DFT results

[Mg(NH₃)(OH)(H₂O)₄]⁺ cation in water, octahedral, singlet by ωB97M-V/SMD//B3LYP-D4 with no outer waters → WBI of the Mg–N bond to ammonia 0.11, Mg–OH Wiberg bond index 0.15, WBI for the Mg–O_water bond 0.08
SiHCH₃(a) → SiCH₃(a) + H(a) on the Co(0001) facet by harmonic transition-state theory on RPBE//rev-vdW-DF2 → log10(kf/s⁻¹) at 200 °C 12.7, log10(kf/s⁻¹) at 300 °C 12.7, log10(kf/s⁻¹) at 400 °C 12.7, log10(k_rev/s⁻¹) at 300 °C, per site at unit coverages 11.0
aqueous cleavage of the Sn-O bond of Sn(CH3)(OH)2-OSn(OH)2CH3 (a cluster model of a tin-oxo resist) by HO2⁻ (keeping its O-O bond), 3 further explicit waters, etchant at 1 mol/L, a path on which the metal first binds the new group by LC-ωPBE-D3(BJ)/SMD//B3LYP-D4 (remark: this method missed its lab check; includes the metal's uptake of water; the metal may hold too few waters; forms with a further bridge, which can be much lower, were left out) → Gibbs free energy of the reactant complex relative to the separated reactants at 25 °C -34.9 kJ/mol, Gibbs free energy of the first transition state (Sn-O bond formation) relative to the separated reactants at 25 °C -24.1 kJ/mol, Gibbs free energy of the first intermediate (bond intact, new non-water ligand on the metal) relative to the separated reactants at 25 °C -32.4 kJ/mol, free energy of the second transition state (2 hydrogen transfers) with respect to the isolated reactants at 25 °C -16.4 kJ/mol, G(INT2) − G(separated reactants) at 25 °C (bond intact, new non-aqua ligand on the metal) -43.5 kJ/mol, Gibbs free energy change from the separated reactants to the product complex at 25 °C -18.2 kJ/mol
aqueous [BaCl(OH)(H2O)7], distorted tricapped trigonal prismatic, singlet by B3LYP-D4/C-PCM with no outer waters → interatomic distance between bonded barium and chlorine atoms 3.200 Å, shortest barium–water bond length 2.783 Å, largest Ba–Ow bond distance 2.899 Å, d(Ba–OH) 3.308 Å
low-density amorphous InGaZnO₄ (5.24 g/cm³), O atom (neighbours Ga at 1.83 Å (which has 4 O), Zn at 1.90 Å (3 O), In at 2.07 Å (6 O); 2.95 Å from the defect) at an O vacancy holding one H (charge -1; as H on metal; the missing O was bonded to 2 Ga and 2 Zn; nearest metals Ga at 1.8 Å, Zn at 2.5 Å, Ga at 2.9 Å, In at 3.3 Å and Zn at 3.5 Å) by HSE06 ΔSCF on r2SCAN geometries (remark: not checked against measurements; a learned potential made the glass; it may ionize in a larger cell; metals trap two of the electrons, and in HSE06 such forms are almost never as stable as charge +1; includes a lasting rearrangement of the glass; without the cell's charged background, about 0.2 eV higher per unit of positive charge) → O 1s binding energy relative to the average for oxygen in the defect-free film -0.55 eV
CoSi₂(001)/Pca2_1-HfO₂(001)/CoSi₂(001) junction in short circuit with Co termination of both electrodes, 8 cation planes thick, fluorite-type CoSi2 strained to fit the film, abrupt single-domain model, polarization counted from cubic fluorite by r2SCAN+rVV10 (remark: not checked against measurements) → average out-of-plane polar cation–anion displacement in the bulk 0.29 Å
Hf₀.₅Zr₀.₅O₂ (Pca2₁), (001) film at +3% biaxial strain, one quasi-random Hf16Zr16O64 cell, uniform polarization reversal with oxygen crossing the cation planes, through Pbcm by r2SCAN (remark: the same calculation in r2SCAN+rVV10 missed its lab check; real films switch at far lower fields) → ideal coercive field from the steepest point of the switching energy profile, forward 16.1 MV/cm, Ec,int from the path's maximum slope, backward direction 16.2 MV/cm
single Ru adatom on the W(110) surface alloy with 25 at.% Cu in the outermost layer by PBEsol (remark: not checked against measurements; the added element's arrangement is assumed) → activation energy for adatom hopping along the easiest direction 1.219 eV, adatom–surface atom exchange barrier, Eex 1.065 eV
a 3-atom Ni cluster on bare GaN(10-10), lowest form found, unreacted with the surface by r2SCAN+rVV10 (remark: this method missed its lab check) → energy released per atom when isolated adatoms aggregate into the cluster (positive if exothermic) 0.74 eV, detachment energy of one atom to an isolated adatom 0.88 eV, formation energy per atom relative to the bulk metal 1.32 eV, binding energy per atom relative to free atoms (positive = bound) 3.52 eV
bare Ru(0001) slab, dicarbonyl(cyclopentadienyl)(ethyl)ruthenium adsorbed on a full inhibitor layer of acetic acid (bound by AcOH → C2H3O2* + ½ H2; 7.6 per nm²), less one molecule per cell,, 1.57 nm² cell, gas at 10 Pa by transition-state theory on r2SCAN+rVV10 (remark: not checked against measurements; with estimated vibrations) → log₁₀ of the equilibrium fractional surface coverage of the undissociated molecule at 250 °C, reactions excluded -9.9
ZrO₂:Mg (3.12 cat%) in the monoclinic P21/c phase with compensating V_O on 1.56% of sites, clamped to the polar phase's (001) plane at +3% biaxial strain, in its own lowest orientation, one quasi-random Zr31MgO63 cell by r2SCAN+rVV10 → unit-cell volume per cation site 35.59 Å³, average in-plane stress (positive = tensile, negative = compressive) 3.9 GPa
N_O in amorphous Ga-Zn oxide (Ga:Zn = 1:2), at an O site originally bonded to Ga at 1.92 Å, Zn at 1.96 Å, Zn at 1.99 Å, Zn at 2.09 Å by DD-PBE0 (remark: a learned potential made the glass; not checked against measurements, and a related check on crystals missed; a single hole may be bound too weakly; one site in one model) → (+1/0) charge transition level below the CBM 1.69 eV, (0/−1) charge transition level below the CBM 2.14 eV, (+1/0) charge transition level above the VBM 2.09 eV, (0/−1) charge transition level above the VBM 1.64 eV
supported Rh cluster of 2 atoms on α-SiO₂(101) (cristobalite) with 4.9 single SiOH/nm², lowest form found, unreacted with the surface by r2SCAN+rVV10 (remark: this method missed its lab check; rests on an intact structure that is metastable against reacting with the surface) → formation energy per atom relative to the bulk metal 3.86 eV, binding energy per atom relative to free atoms (positive = bound) 1.93 eV
reaction MoCl* → Mo* + Cl* on Si-terminated tetragonal MoSi2(112) precovered with 7.3 Si per nm², 1.24 nm² cell by rev-vdW-DF2 (remark: this method missed its lab check on clean surfaces' barriers; the saddle has no imaginary mode on a rigid slab; the surface itself rearranges; the layer rearranges into a higher form than its reference, and a lower one may exist; the search may have missed a lower arrangement of the layer) → ΔEa,app (covered − clean), with gas-phase reference states -0.88 eV
La substituting for Hf at the 180° domain wall on (100) in ferroelectric orthorhombic (Pca2_1) HfO₂, with the tetragonal pattern kept and the polar layers in register, charge -1, defect at (0.5, 0, 0.5) of the non-polar parent's cell, one defect per 51 Å² of wall by r2SCAN on r2SCAN+rVV10 geometries (remark: not checked against measurements; the fixed cell favours places midway through a step; uncorrected for its images' field, which can attract the wall) → defect-to-DW binding energy (positive means attraction) 0.089 eV
HfO₂ (polar orthorhombic, No. 29) doped with Y and Ta on 3.12% and 3.12% of the cation sites respectively, stress-free, one quasi-random Hf30YTaO64 cell, lowest unconstrained path found for polarization reversal in 32 formula units by r2SCAN+rVV10 (remark: not checked against measurements) → ferroelectric switching barrier 58.5 meV per formula unit
normal near-interfacial Si-Si bond (H added) in SiO₂-on-Si(001) model 3, 1.6 Å into the Si from interface 1 by HSE06 (remark: one site in one model; the passivant doesn't stay bonded at the defect; the defect moves or rebonds away from this site; not checked against measurements) → ΔE_pass (molecular H₂ reference, EF at Si midgap, negative if exothermic) 0.51 eV
HfZrO4 [Cmmm], As on O's site, on the 4g site with 1 Hf + 2 Zr neighbours at a mean 2.10 Å by HSE06 (remark: the host's gap may be too narrow; not checked against measurements) → (+3/−1) charge transition level above the VBM 3.23 eV, (+3/−1) charge transition level below the CBM 2.08 eV
parallel bilayer of PtS2 on H-MoTe2 in AbA BcA stacking, sites lettered from the bottom, anions in capitals, strained to a common lattice by optB86b-vdW (remark: not checked against measurements) → VBM relative to the vacuum level above -5.524 eV, conduction band edge Ec relative to the vacuum level on the upper side -4.721 eV
CH₃NC(CH₃)NCH₂/Ir(111) by rev-vdW-DF2 (remark: this method missed its lab check) → ΔE_ads (negative for stable adsorption) -3.32 eV, E_f [CH₄(g)/NH₃(g)/H₂(g) reference] 2.82 eV
the reaction SiBr2* → SiBr* + Br* on Si-terminated NbSi2(10-12) by harmonic transition-state theory on r2SCAN+rVV10//rev-vdW-DF2 (remark: the same calculation in rev-vdW-DF2 missed its lab check on barriers) → log10(kf/s⁻¹) at 200 °C 11.4, log10(kf/s⁻¹) at 300 °C 11.6, log10(kf/s⁻¹) at 400 °C 11.7, log10(k_rev/s⁻¹) at 300 °C, per site at unit coverages 2.2, log10 of the reactive sticking coefficient at 300 °C 0.0
tetragonal (P42/nmc) HfO2 with Al on 6.25% of the cation sites, Si on 3.12% of the cation sites and compensating vacancies on 1.56% of the O sites, stress-free, one quasi-random Hf29Al2SiO63 cell by r2SCAN (remark: not checked against measurements; the tetragonal cell is distorted, and is tetragonal only on average) → shortest axis of the pseudocubic unit cell 5.034 Å, intermediate pseudocubic lattice constant 5.056 Å, longest pseudocubic lattice constant 5.196 Å
slab model of the monoclinic ZrO₂ (011) surface (P21/c, free-standing, 4 cation layers), bare by HSE06 on r2SCAN+rVV10 geometries (remark: not checked against measurements) → E_surf (mean of both faces) 1.4 J/m², relative energy ΔE referenced to monoclinic P21/c bulk 840.3 meV per cation, abs. face-to-face vacuum-level offset 0.00 eV
zincblende indium monophosphide, Ca_{In}, charge -1 by HSE06 → direction-independent on-site spring constant k of calcium 7.1 eV/Å²